{"formula": "orthorhombic Li₂CdCl₂Br₂", "sg": "Cmmm", "case": "keeping the Li₂MgCl₂Br₂ lattice", "xc": "PBE0", "calculated energy gap [eV]": 5.10}
{"formula": "trigonal SiGe₄C", "sg": "P3m1", "case": "at 6 GPa", "xc": "HISS", "calculated energy gap [eV]": 0.00}